First-principles data

## splitting of chemisorbed CCN into adsorbed C2 and a nitrogen adatom on Si-terminated WSi2(112) with the tetragonal structure
r2SCAN+rVV10//rev-vdW-DF2 results
remark: not checked against measurements
ΔE of reaction with adsorbates at infinite separation: 0.45 eV

## reaction WOCl4* + Al* → WOCl3* + AlCl* on the W(110) surface
optB88-vdW//rev-vdW-DF2 results
remark: this method puts whole depositions too far uphill
ΔE of reaction with adsorbates at infinite separation: -1.14 eV